DFT results

Crystal	System	Theory	Remark	Result
(2×1)-reconstructed Si(100) surface with one Si–OH and one Si–H per dimer, all Si–OH on the same side of the row	C atom (in C5H9N2, which has no bond to the surface; bonded to H, C and N; one of 2 alike) of reacted 1,3-dimethylimidazol-2-ylidene (turned into C5H9N2 (with H from the slab, with no bond to the surface)), coverage 0.85 × 10¹⁴ cm⁻²	r2SCAN on r2SCAN+rVV10 geometries	other products may be lower; less sure, as electrons probably drifted into a level that the hole pulls down	final-state Bader charge of C, including the core-hole charge -0.78 e; core-hole-induced increase in the adsorbate's Bader electron count (overestimates CT) 0.11
CH3-functionalized a-SiO2 with 4.1 Si-CH3 sites per nm²	C atom (in C4F5; bonded to 3 C) of reacted hexafluorobutadiene (split into C5H3F5 (with CH3 from the slab, with no bond to the surface) and F (on Si)), coverage 0.69 × 10¹⁴ cm⁻²	r2SCAN on r2SCAN+rVV10 geometries	one small patch, and a learned potential made the glass; other products may be lower	Bader effective charge of carbon in the ground state 0.03 e; final-state Bader charge of C, including the core-hole charge -1.10 e; core-hole-induced increase in the adsorbate's Bader electron count (overestimates CT) 0.20
gaseous tris(tert-butyl)gallium (Ga(tBu)3)	C atom (bonded to 3 H and C; one of 9 alike), free gas-phase molecule	r2SCAN on r2SCAN+rVV10 geometries	-	Bader effective charge of carbon in the ground state 0.03 e; final-state Bader charge of C, including the core-hole charge -1.08 e; initial-state C 1s CLS range over like atoms (max − min) 0.18 eV
bare W(110)	C atom (in C8H24N4Ta; bonded to 3 H and N; C-N 1.46 Å) of reacted Ta(NMe2)5 (split into C8H24N4Ta (on W) and C2H6N (on W)), coverage 0.88 per nm²	r2SCAN on r2SCAN+rVV10 geometries	other products may be lower	Bader effective charge of carbon in the ground state 0.35 e; final-state Bader charge of C, including the core-hole charge -0.75 e; core-hole-induced increase in the adsorbate's Bader electron count (overestimates CT) 0.61
bare TiN(100)	C atom (bonded to 2 H, C and S) of intact adsorbed BuSH, coverage 0.86 per nm²	r2SCAN on r2SCAN+rVV10 geometries	the hole is probably overscreened in this small cell	final-state Bader charge of C, including the core-hole charge -1.08 e; core-hole-induced increase in the adsorbate's Bader electron count (overestimates CT) 0.79
bare NiAl(110)	C atom (bonded to O and Mo; one of 4 alike) of intact adsorbed Mo(CO)6, coverage 1.08 per nm²	r2SCAN on r2SCAN+rVV10 geometries	at best metastable, as a reacted form is lower	Bader effective charge of carbon in the ground state 0.84 e; final-state Bader charge of C, including the core-hole charge 0.20 e; core-hole-induced increase in the adsorbate's Bader electron count (overestimates CT) 0.99; initial-state C 1s CLS range over like atoms (max − min) 0.13 eV
monoclinic gallium oxide	(Cl_O + C_O) complex, charge -1, on the O site with 4 Ga at 1.87 to 2.07 Å and the O site with 3 Ga at 1.84 to 1.94 Å, atom: C with 4 Ga at 1.88 to 1.95 Å, part of the defect	r²SCAN	-	ground-state partial charge on carbon from Bader analysis -1.51 e
Mo(110) slab with a p(2×1) array of O adatoms in threefold-coordinated hollows (½ monolayer)	C atom (in C4H9S; bonded to 2 H, C and S) of reacted BuSH (split into C4H9S (on Mo) and H (on Mo)), coverage 0.89 × 10¹⁴ cm⁻²	r2SCAN on r2SCAN+rVV10 geometries	other products may be lower	Bader effective charge of carbon in the ground state -0.10 e; final-state Bader charge of C, including the core-hole charge -1.06 e; core-hole-induced increase in the adsorbate's Bader electron count (overestimates CT) 0.68
bare CoSi2(111), ending in a Si-Co-Si trilayer	C atom (bonded to 3 H and N; one of 4 alike) of intact adsorbed SiH2(NMe2)2, coverage 0.91 per nm²	r2SCAN on r2SCAN+rVV10 geometries	partly dissociated, with a bond stretched by over 18%	Bader effective charge of carbon in the ground state 0.29 e; final-state Bader charge of C, including the core-hole charge -0.81 e; core-hole-induced increase in the adsorbate's Bader electron count (overestimates CT) 0.44
corundum (alumina)	(Vac_O + C_Al) complex, charge +1, atom: C with 2 O at 1.34 to 1.35 Å, part of the defect	r²SCAN	-	ground-state partial charge on carbon from Bader analysis 1.12 e
(-111)-oriented monoclinic HfO2 after surface hydroxylation (2.3 × 10¹⁴ terminal and 2.3 × 10¹⁴ bridging OH groups/cm²)	C atom (bonded to 3 H and O; one of 3 alike) of intact adsorbed Si(nPr)(OMe)3, coverage 0.76 × 10¹⁴ cm⁻²	r2SCAN on r2SCAN+rVV10 geometries	-	Bader effective charge of carbon in the ground state 0.42 e; final-state Bader charge of C, including the core-hole charge -0.59 e; core-hole-induced increase in the adsorbate's Bader electron count (overestimates CT) 0.15; initial-state C 1s CLS range over like atoms (max − min) 0.25 eV
clean (110)-oriented GaAs surface	C atom (in C2H5Zn; bonded to 2 H, C and Zn) of reacted ZnEt2 (split into C2H5Zn (on As) and C2H5 (on Ga)), coverage 0.74 × 10¹⁴ cm⁻²	r2SCAN on r2SCAN+rVV10 geometries	other products may be lower	Bader effective charge of carbon in the ground state -0.25 e; final-state Bader charge of C, including the core-hole charge -1.15 e; core-hole-induced increase in the adsorbate's Bader electron count (overestimates CT) 0.34
H/4H-SiC(0001) (1 ML, atop Si)	surface C atom (bonded to 3 Si, and to O of the adsorbate; 0.5 Å below the adsorbate-free surface's top heavy atom) beside adsorbed atomic O, coverage 1.02 × 10¹⁴ cm⁻²	r2SCAN on r2SCAN+rVV10 geometries	at best metastable, as a reacted form is lower; a bond of the surface opens	Bader effective charge of carbon in the ground state -1.54 e; final-state Bader charge of C, including the core-hole charge -1.47 e
bare GaN(10-10)	C atom (in C3H9Si; bonded to 3 H and Si; C-Si 1.91 Å) of the adsorbed product of the step SiMe3(NMe2) → SiMe3* + NMe2*, coverage 1.01 per nm²	r2SCAN on r2SCAN+rVV10 geometries	the product may have lower forms	Bader effective charge of carbon in the ground state -0.76 e; final-state Bader charge of C, including the core-hole charge -1.42 e; core-hole-induced increase in the adsorbate's Bader electron count (overestimates CT) 0.16
adsorbate-free Ru (0001) facet	C atom (bonded to 3 H and O) of intact adsorbed SiMe3(OMe), coverage 0.99 × 10¹⁴ cm⁻²	r2SCAN on r2SCAN+rVV10 geometries	-	Bader effective charge of carbon in the ground state 0.44 e; final-state Bader charge of C, including the core-hole charge -0.64 e; core-hole-induced increase in the adsorbate's Bader electron count (overestimates CT) 0.42
clean (10-10)-oriented AlN surface	C atom (bonded to H, 2 C and Ru; one of 5 alike) of intact adsorbed RuCp2, coverage 1.08 × 10¹⁴ cm⁻²	r2SCAN on r2SCAN+rVV10 geometries	partly dissociated, with a bond stretched by over 18%	Bader effective charge of carbon in the ground state -0.05 e; final-state Bader charge of C, including the core-hole charge -1.18 e; core-hole-induced increase in the adsorbate's Bader electron count (overestimates CT) 0.33; initial-state C 1s CLS range over like atoms (max − min) 0.23 eV
added carbon atom in amorphous Ta36Si14N50	in one cell, at the highest saddle of the easiest endless path, with nearby atoms Si 1.84, Ta 2.03, Ta 2.11, Ta 2.37 Å away	r²SCAN	a learned potential made the glass	Bader charge on C -1.96 e; estimated partial volume per C atom 7.3 Å3; largest shift in a host atom's position (one nitrogen atom) 0.83 angstrom
bare RuAl(110)	C atom (in C14H17Ru; bonded to 3 C and Ru; one of 2 alike) of reacted Ru(EtCp)2 (split into C14H17Ru (on Al and Ru) and H (on Ru)), coverage 1.00 per nm²	r2SCAN on r2SCAN+rVV10 geometries	other products may be lower	Bader effective charge of carbon in the ground state -0.13 e; final-state Bader charge of C, including the core-hole charge -1.17 e; core-hole-induced increase in the adsorbate's Bader electron count (overestimates CT) 0.85; initial-state C 1s CLS range over like atoms (max − min) 0.30 eV
adsorbate-free Rh (111) facet	C atom (bonded to 3 H and C) of intact adsorbed EtSH, coverage 1.01 × 10¹⁴ cm⁻²	r2SCAN on r2SCAN+rVV10 geometries	at best metastable, as a reacted form is lower; the hole is probably overscreened in this small cell	final-state Bader charge of C, including the core-hole charge -1.10 e; core-hole-induced increase in the adsorbate's Bader electron count (overestimates CT) 0.49
pristine (001) facet of C54-type TiSi2	C atom (bonded to 2 H, C and S) of intact adsorbed EtSH, coverage 0.64 × 10¹⁴ cm⁻²	r2SCAN on r2SCAN+rVV10 geometries	the thin slab distorts; the surface is metastable, as it has a lower form	Bader effective charge of carbon in the ground state -0.09 e; final-state Bader charge of C, including the core-hole charge -1.07 e; core-hole-induced increase in the adsorbate's Bader electron count (overestimates CT) 0.63
beta-silicon nitride	(C_Si + C_N) complex, charge -1, on the N site with 3 Si at 1.73 to 1.74 Å, atom: C with 1 C at 1.37 Å and 2 N at 1.46 Å, part of the defect	r²SCAN	-	ground-state partial charge on carbon from Bader analysis 0.63 e
adsorbate-free Al (111) facet	C atom (bonded to 3 H and C) of intact adsorbed EtSH, coverage 0.91 × 10¹⁴ cm⁻²	r2SCAN on r2SCAN+rVV10 geometries	the hole is probably overscreened in this small cell	final-state Bader charge of C, including the core-hole charge -1.11 e; core-hole-induced increase in the adsorbate's Bader electron count (overestimates CT) 0.42
Ir(111) surface with a 1/4 ML (2×2) oxygen overlayer in fcc hollow sites	C atom (in C6H15O3Si; bonded to 3 H and C; 5.3 Å above the adsorbate-free surface's top heavy atom; one of 2 alike) of reacted Si(OEt)4 (split into C6H15O3Si (on Ir and O) and C2H5O (on Ir)), coverage 0.98 × 10¹⁴ cm⁻²	r2SCAN on r2SCAN+rVV10 geometries	other products may be lower; the hole is probably overscreened in this small cell; a charge-transfer final state, so the main line may lie higher	final-state Bader charge of C, including the core-hole charge -1.16 e; core-hole-induced increase in the adsorbate's Bader electron count (overestimates CT) 0.60
gaseous propionic acid (EtCOOH)	C atom (bonded to 2 H and 2 C), free gas-phase molecule	r2SCAN on r2SCAN+rVV10 geometries	-	Bader effective charge of carbon in the ground state 0.00 e; final-state Bader charge of C, including the core-hole charge -1.08 e